Simulation summary

At the GGA-PBEsol level, boron substituting for aluminum in w-AlN (neutral charge state) shows a minimum principal value of the onsite force-constant tensor Φ_ii of the boron atom of 15.9 eV/Å², an on-site force constant of B along the intermediate principal axis of 15.9 eV/Å² and a maximum principal value of the onsite force-constant tensor Φ_ii of the boron atom of 17.4 eV/Å².
At the r²SCAN level, a boron interstitial in cubic diamond (C) (in the q = -1 charge state) shows a minimum principal value of the onsite force-constant tensor Φ_ii of the boron atom of 35.3 eV/Å², an on-site force constant of B along the intermediate principal axis of 37.2 eV/Å² and a maximum principal value of the onsite force-constant tensor Φ_ii of the boron atom of 40.5 eV/Å².